Simulation summary

crystal	symmetry	method	formation energy from the elements [eV atom⁻¹]
TlV₃O₉	C2/c	r²SCAN	-2.16